Computed values

According to rev-vdW-DF2, the reaction Co(cyclo[C(CHCH3)CHCHCHCH])(EtCp)* → Co(EtCp)* + cyclo[C(CHCH3)CHCHCHCH]* on Si-terminated CoSi2(111) (remark: the saddle is mainly another motion than the bond's breaking) has a Co-C separation at the saddle point for the dissociating bond of 2.02 Å, an absolute value of the transition-state imaginary frequency, frozen slab of 53 1/cm, a net adsorbate charge at the transition state from Bader analysis of -0.66 e and a ZPE correction to the forward barrier of -0.14 eV.